First-principles data

According to DFT (r2SCAN), TiSc3B8 [P6/mmm] (spin-orbit: if heavy) has a r2SCAN square-wire resistivity ρ (w = 8 nm, T = 300 K, any SOC correction included) of 25.4 uOhm cm. At the DFT (r2SCAN) level, NiP2 [Pnnm] (spin-orbit: if heavy) shows a r2SCAN square-wire resistivity ρ (w = 8 nm, T = 300 K, any SOC correction included) of 46.3 uOhm cm. At the DFT (r2SCAN) level, ZrBe2C2 [P-3m1] (spin-orbit: if heavy) shows a r2SCAN square-wire resistivity ρ (w = 8 nm, T = 300 K, any SOC correction included) of 86.1 uOhm cm. According to DFT (r2SCAN), Al3Rh [P63/mmc] has a r2SCAN square-wire resistivity ρ (w = 8 nm, T = 300 K, any SOC correction included) of 51.8 uOhm cm, an electron Drude lifetime τD at T = 300 K from r2SCAN, with spin–orbit correction if any of 18.6 fs, a Ziman resistivity ρe-ph at T = 77 K (r²SCAN plus SOC correction, if any) of 2.14 uOhm cm, a r2SCAN plasma frequency of 4.17 eV, a (1/ρ)(dρ/dT) of the phonon-limited resistivity at 300 K in r2SCAN with any SOC correction of 0.376 % per K and a r2SCAN electrical resistivity anisotropy ratio (max/min, including any SOC correction) of 1.27. At the DFT (r2SCAN) level, KNiGa4As2 [R-3m] (spin-orbit: if heavy) shows a r2SCAN square-wire resistivity ρ (w = 8 nm, T = 300 K, any SOC correction included) of 28.1 uOhm cm. According to DFT (r2SCAN), AlTi2C MAX phase [P63/mmc] (spin-orbit: if heavy) has a r2SCAN square-wire resistivity ρ (w = 8 nm, T = 300 K, any SOC correction included) of 16.9 uOhm cm. According to DFT (r2SCAN), Nb5As4Se [P-6m2] (spin-orbit: if heavy) has a r2SCAN square-wire resistivity ρ (w = 8 nm, T = 300 K, any SOC correction included) of 38.1 uOhm cm. At the DFT (r2SCAN) level, Cu3Ge [P63/mmc] (spin-orbit: if heavy) shows a r2SCAN square-wire resistivity ρ (w = 8 nm, T = 300 K, any SOC correction included) of 15.9 uOhm cm. At the DFT (r2SCAN) level, BeTi3B5 [Amm2] (spin-orbit: if heavy) shows a r2SCAN square-wire resistivity ρ (w = 8 nm, T = 300 K, any SOC correction included) of 21.2 uOhm cm. At the DFT (r2SCAN) level, CsCl-type PdCa (spin-orbit: if heavy) shows a r2SCAN square-wire resistivity ρ (w = 8 nm, T = 300 K, any SOC correction included) of 19.3 uOhm cm. According to DFT (r2SCAN), Ti5Ge2Si [I4/mcm] (spin-orbit: if heavy) has a r2SCAN square-wire resistivity ρ (w = 8 nm, T = 300 K, any SOC correction included) of 38.4 uOhm cm. According to DFT (r2SCAN), CuZrSiAs [P4/nmm] (spin-orbit: if heavy) has a r2SCAN square-wire resistivity ρ (w = 8 nm, T = 300 K, any SOC correction included) of 47.6 uOhm cm.